DFT results

Task: estimate the HSE06 (relaxed in HSE06) + transition-state theory with r²SCAN prefactors result for interstitial H in amorphous In-Zn oxide (In:Zn = 1:5) (150-atom sample no. 3) (remark: a learned potential made the glass; the activation energy is too high, to judge by measurements).
Answer: log10 of the defect diffusion coefficient in cm²/s for charge state +1 at 100 °C -16.7, log10 of the defect diffusion coefficient in cm²/s for charge state +1 at 200 °C -13.3, log10 of the defect diffusion coefficient in cm²/s for charge state +1 at 300 °C -11.2 and log10 of the defect diffusion coefficient in cm²/s for charge state +1 at 400 °C -9.8

Q: What does DFT (PBEsol) give for anatase TiO2:La,Ta (1 La and 1 Ta at Ti sites, 8-formula-unit cell) (lowest arrangement found, stress-free, space group P1, the ideal anatase cell's axes a ≤ b) (remark: not checked against measurements; the cell is polar, so this may be a frozen ferroelectric's response; includes local shifts around the defects)?
A: The ionic polarization P_ion (nominal charges) is 6.0 μC/cm².